First-principles data

| Compound | System | Theory | Remark | 0 K thermochemical limit for the reaction [eV] |
|---|---|---|---|---|
| gas-phase dissociative ionization e⁻ + Ni(CO)2(SMe2) → Ni(CO)(SMe2)⁺ + CO + 2 e⁻ | - | ωB97M-V//ωB97X-D3(BJ) | not checked against measurements; far from the other functionals; the double hybrid and the other functionals disagree | 7.40 |
| the gas-phase dissociative ionization e⁻ + TaCl5(NH3) → TaCl5⁺ + NH3 + 2 e⁻ | - | ωB97M-V//ωB97X-D3(BJ) | not checked against measurements | 11.51 |
| gas-phase dissociative electron attachment e⁻ + tBuNHNH2 → (CH3)2CNHNH2⁻ (as loosely held pieces) + CH3 | parent molecule: tert-butylhydrazine | r2SCAN-D4//ωB97X-D3(BJ) | not checked against measurements | 1.67 |
| the gas-phase ion-pair formation e⁻ + SbMe2(SMe) → SbMe(SMe)⁺ + CH3⁻ + e⁻ | - | r2SCAN-D4//ωB97X-D3(BJ) | not checked against measurements | 9.32 |
| gas-phase ion-pair formation e⁻ + Mo(MeCp)(NO) → Mo(MeCp)⁺ + NO⁻ + e⁻ | - | B2GP-PLYP-D3(BJ)//ωB97X-D3(BJ) | not checked against measurements; a ground state's spin is unsure; spin-contaminated | 8.71 |
| dissociative electron capture by gaseous AsOI to give AsI + O⁻ | - | PBE0-D3(BJ)//ωB97X-D3(BJ) | not checked against measurements | 3.44 |
| the gas-phase dissociative electron attachment e⁻ + BHMe2 → BMe2⁻ + H | - | B2GP-PLYP-D3(BJ)//ωB97X-D3(BJ) | not checked against measurements | 4.39 |
| gas-phase dissociative electron attachment e⁻ + Ta(NtBu)H2 → TaH2 + NtBu⁻ | - | ωB97M-V//ωB97X-D3(BJ) | not checked against measurements; a ground state's spin is unsure | 6.02 |